| crystal | system | method | remark | diagonal component of the surface stress tensor along the 4.90 Å cell edge (tension positive) [N/m] | tension-positive surface stress at right angles to the cell's 4.90 Å side [N/m] | magnitude of the shear component of the surface stress along the 4.90 Å axis [N/m] |
|---|---|---|---|---|---|---|
| free-standing (011) slab of nonpolar orthorhombic (Pbcn) HfO₂ with 7 cation layers | indexed on a 4.9 × 5.7 × 5.2 Å cell, bare | r²SCAN+rVV10 | not checked against measurements | -2.73 | -0.95 | 0.06 |